Calculated properties

MgZr2Mo in P4/mmm
functional: GGA-PBEsol
atomic volume: 19.9 Å3/atom